## ordered In₀.₅Al₁.₅NAs (P3m1), +0.5% equibiaxial strain in (112̄0)
r2SCAN results
DOS near E_F (about ±0.2 eV): 0.057 states/eV per atom
strain-induced change in total energy: 0.480 meV/atom
mean in-plane stress (negative in compression): 0.873 GPa

## Cu1 Mo1 Nb1 Ti1 (F4̄3m), -0.5% equibiaxial strain in (001)
TM results
DOS near E_F (about ±0.2 eV): 0.998 states/eV per atom
mean Fermi velocity ⟨v_F⟩: 3.333 10⁵ m/s

## Al4 Cu1 Pt1 Rh2 (C222)
vdW-DF3-opt1 results
DOS near E_F (about ±0.2 eV): 0.300 states/eV per atom

## As2 Ca1 Mn2 (P3̄m1)
r2SCAN results
remark: not the ground state
DOS near E_F (about ±0.2 eV): 0.287 states/eV per atom
spin polarization around the Fermi energy: -52.14 %
maximum spin magnetic moment on a single atom: 4.454 μB